DFT results

At the LAK on r²SCAN geometries level, an O atom (bonded to 3 In; 3.07 Å from the defect) at interstitial H (charge -1; as H on metal; nearest metals Ga at 1.5 Å, In at 3.0 Å, Ga at 3.2 Å, Ga at 3.4 Å and Ga at 3.5 Å) in amorphous InGaZnO4 with a low mass density of 4.75 g cm⁻³ (remark: such values missed their lab check; a learned potential made the glass; usually not the lowest form at this charge) shows a ¹⁷O quadrupole coupling constant (C_Q) of 4.66 MHz.